Q: What does transition-state theory on optB88-vdW//r²SCAN+rVV10 give for the reaction Ru(EtCp)* + H2 → RuH* + EtCpH on a-HfO2/O-Ru(EtCp)* with 6.7 OH nm⁻², formed via O-H* + Ru(EtCp)(dmpd) → O-Ru(EtCp)* + Hdmpd (A = 1.19 nm², P = 10 Pa) (remark: not checked against measurements; from a constrained structure, not a true saddle; one patch of a glass that a learned potential made; the reference surface relaxed to a lower form; with estimated vibrations)?
A: The log10(net TOF / s⁻¹) at 150 °C, without competing reactions is -28.0, the log10(net TOF / s⁻¹) at 250 °C, without competing reactions is -21.1, the log10(net TOF / s⁻¹) at 350 °C, without competing reactions is -16.5 and the log10(net TOF / s⁻¹) at 450 °C, without competing reactions is -13.2.

Q: What does transition-state theory on r²SCAN+rVV10 give for the reaction [C2H5S2]* + Ru(EtCp)2 → EtCp* + [C2H5S2]Ru(EtCp)* (Ru(EtCp)2 = bis(ethylcyclopentadienyl)ruthenium) at a full inhibitor layer of 1,2-ethanedithiol (bound by ethanedithiol → C2H5S2* + ½ H2; 3.4 per nm²), less one molecule per cell, on clean TiN(100) surface (A = 1.78 nm², P = 10 Pa) (remark: not checked against measurements; an unconfirmed saddle; other bonds change too; the product can fall back, so it assumes a further step that takes 1 s; the reference layer relaxed to a lower form; with estimated vibrations)?
A: The log10(net TOF / s⁻¹) at 150 °C, without competing reactions is -14.3, the log10(net TOF / s⁻¹) at 250 °C, without competing reactions is -14.2 and the log10(net TOF / s⁻¹) at 350 °C, without competing reactions is -14.1.

Task: estimate the transition-state theory on rev-vdW-DF2//r²SCAN+rVV10 result for the reaction O-[C3H9Si]* + ZnEt2 → O-ZnEt* + [C3H9Si]Et (ZnEt2 = diethylzinc) at a full inhibitor layer of (dimethylamino)trimethylsilane (bound by SiMe3(NMe2) + H* → SiC3H9* + C2H7N; 2.7 per nm²) on amorphous Al2O3 with 7.2 OH per nm² (1.11 nm² cell, gas at 10 Pa) (remark: not checked against measurements; one patch of a glass that a learned potential made; the slab has a lower form; with estimated vibrations).
Answer: log10(net TOF / s⁻¹) at 150 °C, without competing reactions -18.6, log10(net TOF / s⁻¹) at 250 °C, without competing reactions -15.3 and log10(net TOF / s⁻¹) at 350 °C, without competing reactions -12.9

Task: estimate the transition-state theory on r²SCAN+rVV10 result for the reaction O-H* + Hf(NMe2)4 → O-Hf(NMe2)3* + HNMe2 (Hf(NMe2)4 = tetrakis(dimethylamido)hafnium) at a full inhibitor layer of acetylacetone (enol) (bound by Hacac + OH* → C5H7O2* + H2O; 2.5 per nm²) on disordered RuO2/Ru(0001) with 3.8 OH nm⁻², a stand-in for ruthenium's native oxide (A = 1.57 nm², P = 10 Pa) (remark: not checked against measurements; an upper limit; assumes that the by-product leaves freely; its electronic state is in doubt; one patch of a glass that a learned potential made; the final products' energy is unknown; with estimated vibrations).
Answer: log10(net TOF / s⁻¹) at 150 °C, without competing reactions 4.1, log10(net TOF / s⁻¹) at 250 °C, without competing reactions 4.1 and log10(net TOF / s⁻¹) at 350 °C, without competing reactions 3.5

Task: estimate the transition-state theory on r²SCAN+rVV10 result for the reaction O-[C3H9Si]* + Ir(MeCp)(chd) → O-Ir(chd)* + [C3H9Si]MeCp (Ir(MeCp)(chd) = (1,3-cyclohexadiene)(methylcyclopentadienyl)iridium) at a full inhibitor layer of (dimethylamino)trimethylsilane (bound by SiMe3(NMe2) + H* → SiC3H9* + C2H7N; 2.8 per nm²) on amorphous SiO2 surface with an OH density of 4.1 nm⁻² (A = 1.45 nm², P = 10 Pa) (remark: not checked against measurements; from a constrained structure, not a true saddle; one patch of a glass that a learned potential made; the final products' energy is unknown; the slab has a lower form; with estimated vibrations).
Answer: log10(net TOF / s⁻¹) at 150 °C, without competing reactions -48.3, log10(net TOF / s⁻¹) at 250 °C, without competing reactions -39.4 and log10(net TOF / s⁻¹) at 350 °C, without competing reactions -33.4

Task: estimate the transition-state theory on optB88-vdW//r²SCAN+rVV10 result for the reaction [C6H6N]* + MoCl5 → Cl* + [C6H6N]MoCl4* at a full inhibitor layer of aniline (bound by aniline → C6H6N* + ½ H2; 3.3 per nm²) on clean Ru(10-10) (A = 0.92 nm², P = 10 Pa) (remark: not checked against measurements; each molecule is taken to wait as the bound ion; its electronic state is in doubt; r2SCAN+rVV10's magnetism here may be an artefact; the adsorbed precursor is ionized, so this holds only at about one per cell; the product can fall back, so it assumes a further step that takes 1 s; with estimated vibrations).
Answer: log10(net TOF / s⁻¹) at 250 °C, without competing reactions -4.2, log10(net TOF / s⁻¹) at 400 °C, without competing reactions -4.0 and log10(net TOF / s⁻¹) at 550 °C, without competing reactions -5.7

Task: estimate the transition-state theory on optB88-vdW//r²SCAN+rVV10 result for the reaction Ru(EtCp)2 → Ru(EtCp)* + EtCp* (with further changes of bonds, opening one of the surface's Si-Ge bonds; Ru(EtCp)2 = bis(ethylcyclopentadienyl)ruthenium) on Si0.5Ge0.5(100), with OH on each dimer's Si and H on its Ge, on alternate sides of the row (1.22 nm² cell, gas at 10 Pa) (remark: r2SCAN+rVV10 missed its lab check on sticking probabilities; a higher saddle may lie on the way; crowded by its periodic images; one random arrangement of the alloy; other bonds change too; the product can fall back, so it assumes a further step that takes 1 s; with estimated vibrations).
Answer: log10(net TOF / s⁻¹) at 150 °C, without competing reactions -25.9, log10(net TOF / s⁻¹) at 250 °C, without competing reactions -21.1, log10(net TOF / s⁻¹) at 350 °C, without competing reactions -18.0 and log10(net TOF / s⁻¹) at 450 °C, without competing reactions -16.9

Q: What does transition-state theory on rev-vdW-DF2//r²SCAN+rVV10 give for the reaction C8H18O3P* + H2 → OctPO3H2 + H* at a full inhibitor layer of octylphosphonic acid (bound by OctPO3H2 → PC8H18O3* + ½ H2; 5.4 per nm²) on clean W(110) (A = 1.48 nm², P = 10 Pa) (remark: r2SCAN+rVV10 missed its lab check on layers' densities and losses; the loss may only thin the layer)?
A: The log10(net TOF / s⁻¹) at 150 °C, without competing reactions is -17.6, the log10(net TOF / s⁻¹) at 250 °C, without competing reactions is -11.6, the log10(net TOF / s⁻¹) at 350 °C, without competing reactions is -7.6 and the log10(net TOF / s⁻¹) at 450 °C, without competing reactions is -4.9.

Task: estimate the transition-state theory on optB88-vdW//r²SCAN+rVV10 result for the reaction MoO2Cl2 → MoOCl2* + O* at a full inhibitor layer of aniline (bound by aniline → C6H6N* + H*; 4.5 per nm²) on bare (001) face of TiSi2 in the C54 structure (Strukturbericht notation) (A = 1.57 nm², P = 10 Pa) (remark: not checked against measurements; from a constrained structure, not a true saddle; the product can fall back, so it assumes a further step that takes 1 s; the slab has a lower form; the top may be a constrained point on the way into the layer; with estimated vibrations).
Answer: log10(net TOF / s⁻¹) at 250 °C, without competing reactions -10.9 and log10(net TOF / s⁻¹) at 400 °C, without competing reactions -9.0

Q: What does transition-state theory on r²SCAN+rVV10 give for the reaction Co(CO)3(NO) → Co(CO)2(NO)* + CO* at a full inhibitor layer of butanethiol (bound by BuSH → C4H9S* + ½ H2; 6.1 per nm²) on clean Cu(111) (A = 1.48 nm², P = 10 Pa) (remark: not checked against measurements; from a constrained structure, not a true saddle; the final products' energy is unknown; the inhibitors move aside, over an unknown barrier; with estimated vibrations)?
A: The log10(net TOF / s⁻¹) at 150 °C, without competing reactions is -39.4, the log10(net TOF / s⁻¹) at 250 °C, without competing reactions is -31.9 and the log10(net TOF / s⁻¹) at 350 °C, without competing reactions is -26.8.

Task: estimate the transition-state theory on rev-vdW-DF2//r²SCAN+rVV10 result for the reaction HfCl4 → HfCl3* + Cl* at a full inhibitor layer of aniline (bound by aniline → C6H6N* + ½ H2; 2.4 per nm²), less one molecule per cell, on clean Ta(110) (A = 1.23 nm², P = 10 Pa) (remark: not checked against measurements; the product can fall back, so it assumes a further step that takes 1 s; with estimated vibrations).
Answer: log10(net TOF / s⁻¹) at 150 °C, without competing reactions -5.8, log10(net TOF / s⁻¹) at 250 °C, without competing reactions -4.5 and log10(net TOF / s⁻¹) at 350 °C, without competing reactions -3.6

Task: estimate the transition-state theory on HSE06-D3(BJ)//r²SCAN+rVV10 result for the reaction Ru(PhEt)(Et-chd·H)* + H2 → Ru(Et-chd·H)(H2)* + PhEt (with further changes of bonds) on β-Si3N4(0001) with 6.0 OH and 6.0 NH per nm², carrying the product of O-H* + Ru(PhEt)(Et-chd) → O-Ru(PhEt)(Et-chd·H)* (A = 1.50 nm², P = 10 Pa) (remark: not checked against measurements; a lower path may exist; from a constrained structure, not a true saddle; other bonds change too; the ligand could probably leave far faster unaided; the slab has a lower form; with estimated vibrations).
Answer: log10(net TOF / s⁻¹) at 150 °C, without competing reactions -5.9, log10(net TOF / s⁻¹) at 250 °C, without competing reactions -4.2, log10(net TOF / s⁻¹) at 350 °C, without competing reactions -3.0 and log10(net TOF / s⁻¹) at 450 °C, without competing reactions -2.2

Task: estimate the transition-state theory on rev-vdW-DF2//r²SCAN+rVV10 result for the reaction Ru(tmm)(CO)3 → Ru(tmm)(CO)2* + CO* (Ru(tmm)(CO)3 = tricarbonyl(trimethylenemethane)ruthenium) at a full inhibitor layer of acetylacetone (enol) (bound by Hacac → C5H7O2* + ½ H2; 3.3 per nm²), less one molecule per cell, on bare Mo(110) (1.54 nm² cell, gas at 10 Pa) (remark: not checked against measurements; from a constrained structure, not a true saddle; the product can fall back, so it assumes a further step that takes 1 s; the top may be a constrained point on the way into the layer; the top may be too high; with estimated vibrations).
Answer: log10(net TOF / s⁻¹) at 150 °C, without competing reactions -5.3, log10(net TOF / s⁻¹) at 250 °C, without competing reactions -5.2 and log10(net TOF / s⁻¹) at 350 °C, without competing reactions -6.6

Q: What does transition-state theory on HSE06-D3(BJ)//r²SCAN+rVV10 give for the reaction Si-H* + HfCp(NMe2)3 → Si-Hf(C5H5)(NMe2)2* + HNMe2 (HfCp(NMe2)3 = (cyclopentadienyl)tris(dimethylamido)hafnium) on Si(100)-(2×1), with one NH2 and one H on each dimer, and every NH2 on the same side of the row (1.18 nm² cell, gas at 10 Pa) (remark: r2SCAN+rVV10 missed its lab check on sticking probabilities; a lower path may exist; with estimated vibrations)?
A: The log10(net TOF / s⁻¹) at 150 °C, without competing reactions is -4.7, the log10(net TOF / s⁻¹) at 250 °C, without competing reactions is -4.8, the log10(net TOF / s⁻¹) at 350 °C, without competing reactions is -4.8 and the log10(net TOF / s⁻¹) at 450 °C, without competing reactions is -4.8.

Q: What does transition-state theory on optB88-vdW//r²SCAN+rVV10 give for the reaction Mo(C6H6)2 → C12H11Mo* + H* (by C-H scission, on the surface's metal atoms) on distorted bare cubic TaN(100) surface (A = 1.54 nm², P = 10 Pa) (remark: r2SCAN+rVV10 missed its lab check on sticking probabilities; a lower, reacted state exists; a structure isn't fully relaxed; its electronic state is in doubt; the ideal slab's distortion is peculiar to this cell; the saddle may be that of another motion; with estimated vibrations)?
A: The log10(net TOF / s⁻¹) at 150 °C, without competing reactions is -8.6, the log10(net TOF / s⁻¹) at 250 °C, without competing reactions is -7.1, the log10(net TOF / s⁻¹) at 350 °C, without competing reactions is -6.1 and the log10(net TOF / s⁻¹) at 450 °C, without competing reactions is -5.3.

Q: What does transition-state theory on r²SCAN+rVV10 give for the reaction MoO2Cl2 → MoO2Cl2* (in which the surface's Ge-Ge bond parts) on Ge(100)-(2×1) with two H per dimer, one on each dimer atom (A = 1.28 nm², P = 10 Pa) (remark: this method missed its lab check on sticking probabilities; the product can fall back, so it assumes a further step that takes 1 s; with estimated vibrations)?
A: The log10(net TOF / s⁻¹) at 150 °C, without competing reactions is -12.3, the log10(net TOF / s⁻¹) at 250 °C, without competing reactions is -10.1, the log10(net TOF / s⁻¹) at 350 °C, without competing reactions is -10.0 and the log10(net TOF / s⁻¹) at 450 °C, without competing reactions is -10.4.